First-principles data

Fe5CoNi4 (P2/m, No. 10), under biaxial strain of -0.5% in the (001) plane by PBEsol => largest Ni–ligand distance in the first coordination shell 2.488 Å, strain component in the direction normal to (001) 0.270 %
PtNiSi2 (Pmn2_1, No. 31), -1.5% [010] uniaxial strain by PBE => largest Ni–ligand distance in the first coordination shell 2.852 Å, mean transverse strain ε_trans 0.516 %
CoNi3Si8 (Pmmm, No. 47), under biaxial strain of +1.5% in the (001) plane by r2SCAN => largest Ni–ligand distance in the first coordination shell 2.347 Å, strain component in the direction normal to (001) -0.957 %
B31 NiSi, +0.5% [010] uniaxial strain by PBEsol => largest Ni–ligand distance in the first coordination shell 2.661 Å, mean transverse strain ε_trans -0.203 %